{"compound": "otherwise H-covered Si(001)-2×1", "system": "band of the Si-Cl stretch of Cl bonded to Si (mixed with the motion of the slab's own bonds; one mode per cell) at the reacting site before the step Cl* + H* → HCl(g) (with both atoms from the first of two neighbouring top atoms that aren't dimerised (SiH-Cl and GeH-H); each site atom also has an outer H), 2.4 nm² cell", "method": "rev-vdW-DF2", "avg. bond length (stretching bonds) [Å]": 2.091}